PBEsol run on PbO, 2D slab, +0.5% equibiaxial in-plane strain finished: EA = 2.18 eV
BLYP run on BiSbTe3, 2D slab finished: EA = 4.15 eV
LDA run on MoSeTe, sheet (remark: doubtful) finished: EA = 4.38 eV
PBEsol+D3 run on CaMg2Cl6, 2D slab finished: EA = 2.87 eV
HSEsol run on ZrSn2S3Se3, 2D slab (remark: doubtful) finished: EA = 5.61 eV
r2SCAN run on SnSeS, 2D slab (remark: doubtful) finished: EA = 5.31 eV
HSE06@PBE run on ZrPtS2Se2, 2D slab, +1.5% uniaxial strain along the shortest lattice vector (remark: doubtful) finished: EA = 5.04 eV
HSE06@PBE run on SnAsSe, 2D slab, same cell size and shape as GeAsSe finished: EA = 3.37 eV
PBE run on Bi2SeTe2, 2D slab, in-plane uniaxial ε = +2%, ⊥ shortest lattice translation (remark: doubtful) finished: EA = 5.01 eV
PBE0@PBE run on HfSn3Se6S2, sheet, +0.75% biaxial strain in its plane finished: EA = 5.36 eV
HSE06 run on BiSbSeTe2, sheet finished: EA = 4.27 eV
PBE+SOC run on InS, 2D slab, in-plane uniaxial ε = +1.5%, ⊥ shortest lattice translation finished: EA = 4.17 eV